| Crystal | Space group | Case | lab value | Functional | Remark | Result |
|---|---|---|---|---|---|---|
| monoclinic VZrS4 | Pc | - | - | PBEsol | - | density ρ 4.276 g/cm^3; average nearest-neighbor distance 2.397 Å; lattice constant a 5.857 Å; lattice constant b 6.145 Å; cell length c 5.838 Å; β (conventional cell) 91.67 degrees |
| rhombohedral Cd2AsI | R3m | - | - | PBEsol | - | lowest optical phonon frequency at Γ (imaginary shown as negative) 28.88 1/cm |
| Na2LiS3 | Amm2 | - | - | PBEsol | - | density ρ 2.042 g/cm^3; average nearest-neighbor distance 2.459 Å; lattice constant a 5.133 Å; lattice constant b 12.82 Å; cell length c 7.370 Å; average distance from Na to its 6 nearest neighbors 2.797 Å |
| (0001) hexagonal SiGe surface | P-6m2 | hydrogen-terminated film, 12.9 Å thick | - | PBE | - | conduction band minimum below the vacuum level 3.62 eV |
| aluminum antimonide (AlSb) | - | (110) surface plane, 4.4 Å thick film | electron affinity = 3.65 eV (single crystal, (110) face, photoelectric threshold minus gap) | HSE06+D3(BJ) | - | conduction band minimum below the vacuum level 3.57 eV |
| (10-10) hexagonal Re2Zr surface | P6_3/mmc | 13.7 Å thick film | - | r2SCAN | - | DOS near EF (about ±0.2 eV) 0.755 states/eV per atom |
| MgZnO2 | P3m1 | Cu substituting for Mg (site 1 of 3), 1 in 9 | Mg0.5Zn0.5O (alloy): band gap = 4.5 eV (film, metastable solid solution) | HSEsol | doubtful | calculated maximum gap around the Fermi energy 2.729 eV |
| InGaPSb | P3m1 | neutral Ga vacancy (site 3 of 3), 36-atom cell | - | PBE | doubtful: the moment doesn't fit the electron count, so bands are partly filled on this k-mesh | total spin magnetic moment of the cell 1.889 μB; max. atomic spin moment ms 0.213 μB |
| YCl | R-3m | sheet, 1 layer | - | LDA (VWN) | - | DOS near EF (about ±0.2 eV) 1.736 states/eV per atom |
| (10-10) 2H-gallium phosphide surface | - | 13.3 Å thick film | GaP (F-43m): ionisation energy = 6.05 eV | rSCAN | - | valence band maximum below the vacuum level 5.54 eV |
| (11-20) trigonal ZnHgS2 surface | P3m1 | 8.0 Å thick film | - | HSE06@PBE | - | calculated min. direct gap 2.383 eV |
| (0001) rh-indium oxide surface | - | 7.3 Å thick film | - | PBEsol | - | average nearest-neighbor distance 2.060 Å; distance between the top and bottom atomic planes of the slab 4.891 Å; separation of the closest pair of atoms 1.984 Å |